DFT results

triclinic InAsS3Se (space group #1) by PBEsol => theoretical band gap 1.35 eV
monoclinic TiPtTe4 (space group #10) by r2SCAN+D3(BJ) => lattice constant a 6.050 Å, lattice constant b 3.944 Å, lattice constant c 6.750 Å, density 7.768 g/cm³, mean distance to the nearest neighbour 2.719 Å, β of the conventional cell 90.46 °